C20H17N3O3 in P1, No. 1 | rVV10 | calculated band gap: 2.75 eV